DFT results

PBE0-D3(BJ)//ωB97X-D3(BJ) gives the gas-phase silylation SnCl4 + SiH2Cl2 → Sn(SiHCl2)Cl3 + HCl (remark: not checked against measurements) a ΔH_rxn at 298 K of 37.3 kJ mol⁻¹.

HSE06 ΔSCF on r2SCAN+rVV10 geometries predicts that a Cl atom (in ClMoO2; bonded to Mo; accepting an H bond from O) of the adsorbed product of the step O-H* + MoO2Cl2 → O-MoO2Cl* + HCl on amorphous InGaZnO4 with 6.9 OH per nm² (coverage 0.86 per nm²) (remark: its lab check passed, but had no case like this; one small patch, and a learned potential made the glass; the surface is metastable, as it has a lower form; the product may have lower forms) has a Cl 2p3/2 core ionization energy (relative to the vacuum level of the surface with no adsorbate, calibrated using one experimental peak) of 204.46 eV.

optB88-vdW//rev-vdW-DF2 predicts that the reaction Ti(NH)Cl* → TiCl* + NH* on N/Ti-terminated TiN(100) (remark: this method puts whole depositions too far uphill) has an energy of reaction with all species adsorbed separately of 2.40 eV.

r2SCAN+rVV10 gives a free-standing Hf0.5Zr0.5O2 slab (parent phase: monoclinic P21/c, orientation: (110), cation layers: 8) (alternating Hf and Zr planes, 1 O replaced by NH per 38 Å² cell on each surface) (remark: not checked against measurements; sensitive to the arrangement of H; the k-mesh can miss a band edge) an electron affinity from the bulk band edge for the surface with the higher vacuum level of 1.56 eV and an electron affinity measured from the bulk E_C to the lower of the two surface vacuum levels of 1.51 eV.

r²SCAN gives oxygen vacancy in TaN(001)/amorphous Al2O3/TaN(001) capacitor stack with 4.8 nm⁻² of additional oxygen (amorphous Al2O3 region, 5.7 Å away from the last atomic plane of the electrode at interface 2, bonded to 3×Al, 8.0×10¹³ cm⁻²) (remark: one site in one model; unstable Bader basins) a change in the electrode's Bader electron count caused by the defect of -0.01.

r2SCAN+rVV10 predicts that MgCp2 adsorbed on bare Cu(111) (intact molecule, surface coverage 1.14 nm^-2) (remark: partly dissociated, with a bond stretched by over 18%; at best metastable, as a reacted form is lower in r2SCAN+rVV10) has a shortest Mg_ads–Cu_surf bond distance of 2.59 angstrom, a shortest C_ads–Cu_surf bond distance of 2.27 angstrom, a largest adsorption-induced change in Mg-C bond length of 1.266 angstrom and a largest adsorption-induced change in C-C bond length of -0.019 angstrom.

LAK with a full core hole on r2SCAN geometries predicts that an O atom (neighbours Ga at 1.82 Å (which has 4 O), In at 2.08 Å (5 O), In at 2.13 Å (5 O); 2.39 Å from the defect) at an O vacancy (charge +2; the missing O was bonded to 4 In; nearest metals In at 2.4 Å, In at 2.5 Å, In at 2.6 Å, In at 3.1 Å and In at 3.2 Å) in amorphous In-Ga oxide (In:Ga = 3:1) (1 eV broadening, energy scale calibrated to ZnO's measured peak) (remark: not checked against measurements; a learned potential made the glass; includes a lasting rearrangement of the glass) has a X-ray absorption cross-section σ at O K-edge peak 1 of 3 of 0.99 Mb, an O K-edge absorption cross section at the 2nd of 3 peaks of 0.57 Mb and an oxygen K-edge X-ray absorption cross section at peak 3 of 3 of 0.54 Mb.

LDA predicts that the AbC AbC stacking configuration of the parallel SnSe2-on-HfSe2 bilayer (stacking notation starts at the bottom, capitals mark anions, common in-plane lattice imposed on the layers) (remark: not checked against measurements) has an E_VBM − E_vac (top side) of -5.776 eV and a CBM vs. vacuum (top surface) of -5.479 eV.

HSE06 gives V_O + F near the interface of a-HfO2 on a-InGaZn4O7 (in the amorphous InGaZn4O7, 6.7 Å away from interface 1) (remark: one site in one model; a lower structure may be missing; not checked against measurements) a passivation reaction energy referenced to F2 molecules, with the Fermi level at mid-gap of amorphous InGaZn4O7 (negative = exothermic) of -2.27 eV and a defect passivation energy using HF precursor, 1/2 H2 released, mid-gap Fermi level of amorphous InGaZn4O7 (negative = energy released) of 0.64 eV.

B2GP-PLYP-D3(BJ)//ωB97X-D3(BJ) predicts that CH2I⁺ formation from gas-phase CH3I (e⁻ + CH3I → CH2I⁺ + H + 2e⁻) (remark: this method's mean absolute error is over its lab check's limit) has a thermodynamic threshold energy at 0 K of 12.51 eV.

transition-state theory on rev-vdW-DF2//r2SCAN+rVV10 predicts that the ligand transfer F* + BCl3 → Cl* + BFCl2, which hands Cl to a top Ca atom (originally bonded to 7 F) on CaF2(111) (surface area of 1.52 nm² per cell) (remark: r2SCAN+rVV10 missed its lab check on barriers; a lower path may exist; the products lie above the transition state; the saddle may be that of another motion) has a log10 of the surface reaction rate constant in s⁻¹ at 150 °C, from the adsorbed state of 8.9, a log10 of the surface reaction rate constant in s⁻¹ at 250 °C, from the adsorbed state of 9.6 and a log10 of the surface reaction rate constant in s⁻¹ at 350 °C, from the adsorbed state of 10.1.

r²SCAN gives an O atom (bonded to 2 In and 1 Ga; 3.29 Å from the defect) at interstitial H (charge -1; as a hydroxyl; nearest metals In at 2.6 Å, In at 2.7 Å, Ga at 2.9 Å, Ga at 3.0 Å and Ga at 3.2 Å) in amorphous InGaO_x (In/Ga = 1/2) (remark: not checked against measurements; a learned potential made the glass; metals trap two of the electrons, and in HSE06 such forms are almost never as stable as charge +1; includes a lasting rearrangement of the glass; without the cell's charged background, about 0.2 eV higher per unit of positive charge; with the core hole its sign may differ) an O 1s BE shift (initial state only) vs. mean O BE of the defect-free film of 0.00 eV and an initial-state chemical shift of the O 1s XPS binding energy from the same atom's defect-free value of -0.12 eV.